Calculated properties

Crystal, Symmetry, Theory, Real relative permittivity (n² − k²) at 633 nm, Im(ε) at 633 nm
tetragonal Y2MgHf, P4/mmm, DFT-r2SCAN, -2.5, 19
trigonal BaYPd2As2, P-3m1, DFT-r2SCAN, 4.5, 16
tetragonal NiRh4CuIn2, P4/mmm, DFT-r2SCAN, -5.0, 22
cubic SrYB12, Fm-3m, DFT-r2SCAN, 4.2, 1.1
Ba2TaAs3, Cmcm, r²SCAN+rVV10, 11, 9.0
monoclinic MgAg4Ga3, C2/m, DFT-r2SCAN, -24, 18
monoclinic Pd2Pt8Zn, C2/m, DFT-r2SCAN, -21, 25
orthorhombic Zr4PdAu, Cmmm, DFT-r2SCAN, -5.2, 33
rhombohedral ordered PtGa0.75Al0.25, R3, DFT-r2SCAN, 5.9, 18
tetragonal LaRu4P4, P4/mmm, DFT-r2SCAN, 6.2, 17
V2Mn3Ga, Cmmm, DFT-r2SCAN, 8.7, 21
Tm15S22, C2/m, DFT-r2SCAN, 6.5, 0.19